[SevenNet-0 (machine-learned potential)] MgCdZn₂Te₄ [Cm]: heat of formation = -0.59 eV atom⁻¹
[MACE-MPA-0+D3(BJ) (machine-learned potential)] In₃GaN₄ [P3m1]: heat of formation = -0.15 eV atom⁻¹